Simulation summary

Compound & Case & Functional & Remark & Result \\
\hline
amorphous indium gallium zinc oxide with an atomic ratio of In:Ga:Zn = 2:1:3 & O atom (bonded to 1 In, 1 Ga and 2 Zn; 3.47 Å from the defect) at interstitial H (charge +1; as a hydroxyl; nearest metals In at 2.3 Å, Zn at 2.5 Å, In at 2.6 Å, Zn at 3.0 Å and In at 3.1 Å) & HSE06 on r2SCAN geometries & such values missed their lab check; a learned potential made the glass & ¹⁷O quadrupole coupling C_Q (eQV_zz/h) -0.98 MHz \\
amorphous indium gallium zinc oxide with an atomic ratio of In:Ga:Zn = 3:1:1 & O atom (neighbours Zn at 1.96 Å (which has 4 O), Zn at 2.06 Å (5 O), In at 2.08 Å (5 O), Zn at 2.14 Å (4 O)), pristine, quenched model 4, 1 eV broadening, energies calibrated against the measured ZnO peak & r2SCAN with a full core hole & such values missed their lab check; a learned potential made the glass & O K-edge absorption onset at a cross section of 0.25 Mb 531.27 eV; centroid energy of the O K-edge absorption spectrum between 528 and 548 eV 538.52 eV; photon energy of the 1st of 4 absorption maxima at the oxygen K edge 534.2 eV; photon energy of O K-edge absorption peak 2 of 4 538.6 eV; photon energy at the 3rd of 4 O K-edge absorption maxima 540.8 eV; E_peak (O K-edge XAS, peak 4 of 4) 544.9 eV \\
gaseous Cu2(C11H23N2O)2 (C11H23N2O has SMILES CC(C)N=C([N-]C(C)C)OC(C)(C)C) & from the crystal with space group Pbca, 4 formula units per primitive cell & rev-vdW-DF2 & - & magnitude of the molecular dipole 0.65 D; lowest harmonic vibrational frequency 12 cm-1; average Cu–N bond length 1.871 Å; mean bridged Cu-Cu distance 2.423 Å \\
gas-phase reaction NbBr5 + NH3 → NbBr4(NH2) + HBr & - & PBE0-D3(BJ) & - & imaginary frequency of the transition state (absolute value) 364 cm-1; transition-state N-H bond length (bond being broken) 1.517 Å; transition-state Nb-Br bond length (bond being broken) 3.521 Å; interatomic distance between bromine and hydrogen in the transition state, for the bond that forms 1.552 Å; interatomic distance between niobium and nitrogen in the transition state, for the bond that forms 2.049 Å \\